First-principles data

WC gives a Sn atom occupying a Si lattice site in Hf2CSi (space group Imm2, No. 44) (doped with 12.5% tin) a density of states within about 0.4 eV of the Fermi level of 0.619 states/eV per atom.

r2SCAN meta-GGA gives BaSrCeSnO6 (space group Pmmm, No. 47) a volume of 15.5 Å³/atom.